DFT results

ordered Sc0.125Al0.875N (Cm), scandium-site palladium (Pd_Sc), ordered compound, μ_i set to the pure elements by rev-vdW-DF2 with HSE06 band edges (remark: not checked against measurements) -> formation energy for E_F in the middle of the band gap 7.09 eV, thermodynamically stable charge state at E_F = E_VBM + E_g/2 0.00 e
B1 lead sulfide, lead-site aluminum (Al_Pb), each chemical potential set to the energy per atom of the pure element by r2SCAN+rVV10 with HSE06 band edges (remark: not checked against measurements) -> formation energy for E_F in the middle of the band gap -0.61 eV, thermodynamically stable charge state at E_F = E_VBM + E_g/2 1 e
zinc-blende CdS (F-43m), interstitial Au, with the pure elements as reservoirs by HSE06 (remark: a lower state may be missing; not checked against measurements) -> formation energy for E_F in the middle of the band gap 1.09 eV, thermodynamically stable charge state at E_F = E_VBM + E_g/2 1 e, defect formation energy of the +1 charge state for E_F at the valence band edge 0.04 eV
ordered GeSe0.25S0.75 (P-1), sulfur-site carbon (C_S), ordered alloy phase, 2i site with 3 Ge in the first coordination shell, ⟨d⟩ = 2.43 Å, atoms exchanged with pure-element reservoirs by HSE06 (remark: not checked against measurements) -> formation energy for E_F in the middle of the band gap 3.31 eV, thermodynamically stable charge state at E_F = E_VBM + E_g/2 -2 e, defect formation energy of the +4 charge state for E_F at the valence band edge 3.99 eV, defect formation energy of the 0 charge state for E_F at the valence band edge 4.18 eV, defect formation energy of the -1 charge state for E_F at the valence band edge 4.50 eV, defect formation energy of the -2 charge state for E_F at the valence band edge 4.94 eV
Al8SbAs7 (F-43m), Ti on Al's site, an ordered alloy, on the 16e site with 4 As neighbours at a mean 2.48 Å, with the pure elements as reservoirs by HSE06 (remark: a hybrid suits this metal reservoir poorly; not checked against measurements) -> formation energy for E_F in the middle of the band gap 0.51 eV, thermodynamically stable charge state at E_F = E_VBM + E_g/2 0.00 e, defect formation energy of the +1 charge state for E_F at the valence band edge 0.22 eV, defect formation energy of the 0 charge state for E_F at the valence band edge 0.51 eV, defect formation energy of the -1 charge state for E_F at the valence band edge 1.89 eV
cubic scandium oxide, interstitial cobalt (Co_i), each chemical potential set to the energy per atom of the pure element by r2SCAN with HSE06 band edges (remark: a lower state may be missing; not checked against measurements) -> formation energy for E_F in the middle of the band gap 2.26 eV, thermodynamically stable charge state at E_F = E_VBM + E_g/2 1 e
InAl3P4 (P-43m), interstitial O, an ordered alloy, with the pure elements as reservoirs by rev-vdW-DF2 with HSE06 band edges (remark: a lower state may be missing; not checked against measurements) -> formation energy for E_F in the middle of the band gap -1.84 eV, thermodynamically stable charge state at E_F = E_VBM + E_g/2 0.00 e
ordered In0.5Al0.5P (P-4m2), indium-site niobium (Nb_In), each chemical potential set to the energy per atom of the pure element by rev-vdW-DF2 with HSE06 band edges (remark: not checked against measurements) -> formation energy for E_F in the middle of the band gap 1.35 eV, thermodynamically stable charge state at E_F = E_VBM + E_g/2 0.00 e
zinc blende boron arsenide, interstitial gold (Au_i), each chemical potential set to the energy per atom of the pure element by HSE06 (remark: a lower state may be missing; not checked against measurements) -> formation energy for E_F in the middle of the band gap 7.38 eV, thermodynamically stable charge state at E_F = E_VBM + E_g/2 1 e, defect formation energy of the +1 charge state for E_F at the valence band edge 6.47 eV, defect formation energy of the 0 charge state for E_F at the valence band edge 7.85 eV
ferroelectric strontium bismuth tantalate, bismuth-site silicon (Si_Bi), each chemical potential set to the energy per atom of the pure element by r2SCAN with HSE06 band edges (remark: not checked against measurements) -> formation energy for E_F in the middle of the band gap -3.48 eV, thermodynamically stable charge state at E_F = E_VBM + E_g/2 1 e
1T-hafnium disulfide, hafnium-site rhodium (Rh_Hf), each chemical potential set to the energy per atom of the pure element by r2SCAN+rVV10 with HSE06 band edges (remark: not checked against measurements) -> formation energy for E_F in the middle of the band gap 4.51 eV, thermodynamically stable charge state at E_F = E_VBM + E_g/2 -1 e